Simulation summary

* Si(100) 2×1 with both atoms of every dimer bearing one H, etch step (*Ge)(*Si)(*SiH)SiH + HCl(g) → (*Si)(*SiH)SiHCl + *GeH (HCl breaking the Si-Ge back bond; Ge in place of one of the site's Si neighbours), 1.18 nm² cell: ωB97M-V//r2SCAN+rVV10 (remark: not checked against measurements) adsorption energy before reaction (negative if bound) -0.19 eV, E(product) − E(separated reactants) -0.11 eV
* hydroxylated α-cristobalite SiO2(101) with 4.9 single silanols per nm², reaction O-MoCl4* + AlHMe2 → O-MoHCl3* + AlMe2Cl (ligand swap with a co-reactant; following O-H* + MoCl5 → O-MoCl4* + HCl; the grafted Mo is bonded to one O of the surface), 1.63 nm² cell: HSE06-D3(BJ)//r2SCAN+rVV10 (remark: not checked against measurements) adsorption energy before reaction (negative if bound) -1.80 eV, reaction energy from separated reactants to separated products -0.91 eV, reaction energy excluding product desorption (separated reactants to adsorbed products) -2.08 eV, E_des (product) 1.17 eV
* (2×1) structure of the clean Si0.5Ge0.5(001) surface, reaction SiH4(g) → SiH3* + H* (dissociative adsorption) at the two atoms of one dimer (bare Si and bare Si), 2.46 nm² cell: RPBE//r2SCAN+rVV10 (remark: not checked against measurements; one random arrangement of the alloy) adsorption energy before reaction (negative if bound) 0.11 eV, energy of the product relative to the separated reactants -1.59 eV